Simulation summary

1. Hf4O (#148): r2SCAN distance between the nearest hafnium and oxygen atoms 2.24 angstrom
2. Sc2PtGa (#11): r2SCAN distance between the nearest scandium and platinum atoms 2.67 angstrom, distance between the nearest platinum and gallium atoms 2.77 angstrom
3. Nd3Os4Ge13 (#223): r2SCAN distance between the nearest osmium and germanium atoms 2.50 angstrom, shortest Ge–Ge distance 2.63 angstrom, distance between the nearest neodymium and osmium atoms 3.23 angstrom
4. Y3Zr (P-6m2): r2SCAN distance between the nearest yttrium and zirconium atoms 3.32 angstrom, shortest Y–Y distance 3.55 angstrom